ordered Zn$_{0.5}$Hg$_{1.5}$V$_{2}$O$_{7}$ (C2, #5) / WC (remark: doubtful: it includes the strain energy of another functional's geometry) / heat of formation: -1.70 eV per atom
Mo$_{3}$Se$_{2}$Te$_{6}$Ti (P3m1, #156), sulfur replacing tellurium (STe) (site 1 of 6), 1-in-18 replacement / r2SCAN+rVV10 / substitution energy E$_{sub}$: -1.00 eV
Ba3Ca, (110) film, about 14 Å thick, with Sr for the outermost Ba / PBEsol / mean NN distance: 3.898 Å / out-of-plane distance between the outermost atoms: 9.831 Å / distance from a substituted site to the nearest host atom in the film: 3.839 Å
Si$_{2}$TaZr$_{3}$ (Fmm2, #42), neutral tantalum vacancy (VTa), 36 atoms/cell / r2SCAN+D3(BJ)-ATM / DOS within ~0.4 eV of E$_{F}$: 0.513 states/eV per atom
Cu$_{2}$NiPd (R$\bar{3}$m, #166), (10$\bar{1}$0) surface plane, 6.0 Å thick film / SevenNet-l3i5 (machine-learned potential) / surface energy per unit area: 1.55 J m⁻²
F$_{2}$MnO$_{6}$S$_{2}$ (P$\bar{3}$, #147) / MACE-MPA-0+D3(BJ) (machine-learned potential) / lowest ω$_{opt}$(Γ) (< 0 if imaginary): 78.84 cm⁻¹
CmCl3 (P63/m), (0001) surface, 10.3 Å film / optPBE-vdW / largest atomic spin magnetic moment: 6.755 Bohr magnetons
GeNiPd (P4/nmm, #129), bismuth replacing nickel (BiNi), 1-in-8 replacement / r2SCAN / DOS within ~0.4 eV of E$_{F}$: 0.450 states/eV per atom
Al$_{4}$Ir$_{3}$Ru$_{3}$Ti$_{2}$ (Imm2, #44), neutral ruthenium vacancy (VRu) (site 2 of 3), 24-atom supercell, referenced to the pure elements / rev-vdW-DF2 (remark: doubtful: it includes the strain energy of another functional's geometry) / ΔE$_{f}$: 2.12 eV
AuC$_{2}$Ti$_{4}$Zn (P$\bar{6}$m2, #187), silicon replacing carbon (SiC), 1-in-8 replacement / r2SCAN / DOS within ~0.4 eV of E$_{F}$: 0.660 states/eV per atom
La$_{2}$P$_{2}$PdPt (P$\bar{6}$m2, #187), neutral phosphorus vacancy (VP) (next to 3 Pt), 24-atom supercell, referenced to the pure elements / PBEsol / ΔE$_{f}$: 3.37 eV
Ag$_{3}$LaSb$_{2}$ (P$\bar{3}$m1, #164), neutral lanthanum antisite on the silver site (LaAg) (6-fold site), 36 atoms/cell / r2SCAN / average displacement of first-nearest-neighbor atoms away from the defect site: 0.279 Å / largest displacement magnitude among host-lattice atoms: 0.324 Å
Co$_{3}$Fe$_{5}$Ta$_{8}$V$_{8}$ (P422, #89) / r2SCAN+rVV10 / average volume per atom: 13.9 Å³ per atom
AlPtSr$_{2}$ (R3m, #160), (11$\bar{2}$0) surface plane, 8.7 Å thick film / r2SCAN / surface energy per unit area: 0.66 J m⁻²
Ba$_{3}$NSn (P6$_{3}$/mmc, #194), (11$\bar{2}$0) surface plane, 11.3 Å thick film / vdW-DF3-opt2 (remark: doubtful: it includes the strain energy of another functional's geometry) / surface energy per unit area: 0.55 J m⁻²
Al$_{4}$Ru$_{5}$Ti (P4/mmm, #123), neutral ruthenium antisite on the aluminum site (RuAl) (site 1 of 2), 40 atoms/cell / r2SCAN / DOS within ~0.4 eV of E$_{F}$: 0.632 states/eV per atom